Computed values

TiMoN2 in P-3m1 was studied in DFT (PBE) (remark: doubtful: the k-mesh, or the interpolation on it, may be too coarse), where its DOS within ~0.2 eV of EF equals 0.273 states/eV per atom.
Within PBE+rVV10L, CoNi3Ge2Si2 in P4mm (+1.6% strain along the [001] axis, no transverse cell relaxation) is found to have a DOS within ~0.2 eV of EF of 0.225 states/eV per atom.
Within r2SCAN+rVV10, RuBr3 in P6_3/mcm ((0001)-plane biaxial strain: -2.4%) is found to have a DOS within ~0.2 eV of EF of 0.689 states/eV per atom.
bcc Ru was studied in DFT (PBE), where its DOS within ~0.2 eV of EF equals 1.910 states/eV per atom and its average vF equals 3.782 10⁵ m/s.